{"formula": "DyHg(1 1 0) surface", "sg": "Pm3̄m, #221", "case": "5.2 Å film", "xc": "DFT-PBEsol", "workfunction [eV]": 3.3}
{"formula": "YHfNi₂Al₄(0 1 0) surface", "sg": "Amm2, #38", "case": "10.1 Å film", "xc": "DFT-PBEsol", "surface energy σ [J m⁻²]": 1.9}
{"formula": "Mo₂Ga₂C", "sg": "P6₃/mmc, #194", "case": "Al incorporated on the Ga sublattice (Al_Ga), 1 in 16", "xc": "DFT-PBEsol", "substitutional energy [eV]": 0.0}
{"formula": "Co₂Ni₃(1 1 0) surface", "sg": "I4/mmm, #139", "case": "3.4 Å film", "xc": "DFT-r2SCAN", "total magnetic moment per atom [μ_B/atom]": 1.2}
{"formula": "rocksalt tin telluride", "xc": "DFT-HSE06", "calculated largest spacing between adjacent energy levels near the Fermi level [eV]": 0.259, "calculated occupied-unoccupied gap [eV]": 0.259, "lab value": "band gap 0.18 eV (NaCl type, at L)"}
{"formula": "LaYNi₄Ga₂", "sg": "P6̄m2, #187", "case": "Zn incorporated on the Ni sublattice (Zn_Ni) (next to 3 Ga, 1 La, 3 Ni and 3 Y), 1 in 16", "xc": "r2SCAN+rVV10", "substitutional energy [eV]": 0.2}
{"formula": "YAu₄(1 1 0) surface", "sg": "C2/m, #12", "case": "10.6 Å film", "xc": "DFT (LDA)", "N(E) within ~0.2 eV of EF [states/eV per atom]": 0.360}
{"formula": "CoPd₇", "sg": "C2/m, #12", "case": "Ru incorporated on the Co sublattice (Ru_Co), 1 in 4", "xc": "r2SCAN+rVV10", "N(E) within ~0.4 eV of EF [states/eV per atom]": 1.038, "spin polarisation near the Fermi level [%]": -30.16, "net spin magnetization integrated over the cell [μ_B]": 19.11, "highest spin moment of any atom [μ_B]": 2.378}